Compound, Case, Theory, Remark, Result
wurtzite-type ZnO with cadmium substituted on 50% of the cation sites, "stress-free, one quasi-random Zn24Cd24O48 cell, lowest unconstrained path found for polarization reversal in 48 formula units", DFT (LDA), not checked against measurements, energy barrier for polarization reversal 51.8 meV per formula unit
"vacancy-compensated Sr-doped Pca2₁ ZrO2, Sr on 3.12% of cation sites and vacancies on 1.56% of O sites", "(001) film at +1% biaxial strain, one quasi-random Zr31SrO63 cell, uniform polarization reversal through the tetragonal structure", r²SCAN+rVV10, not checked against measurements; the tetragonal structure is distorted, "energy barrier for polarization reversal 36.5 meV per formula unit; energy of the switched state relative to the initial state, with the dopant sites unchanged 22.3 meV per formula unit; spontaneous polarisation along c, taken as half the switched charge 44.8 μC cm⁻²"